{"formula": "amorphous SiO₂ with 4.1 OH/nm²", "case": "band of the bend of OH bonded to Si (mixed with the motion of the slab's own bonds; Si-O stretch of OH bonded to Si; the 2nd highest in wavenumber of 3 such; one mode per cell) at the reacting site before the step O-H* + SiMe2(NMe2)2 → O-SiMe(NMe2)2* + CH4, in-plane cell area of 1.5 nm²", "xc": "rev-vdW-DF2", "remark": "not checked against measurements; one small patch, and a learned potential made the glass; less sure, as it couples to atoms that were held", "surface-normal component of the infrared intensity per cell [km/mol]": 62}